Calculated properties

formula  space group  method  compression modulus [GPa]
monoclinic ordered Zr0.75Ti0.25GeO3  No. 6  DFT (r2SCAN)  116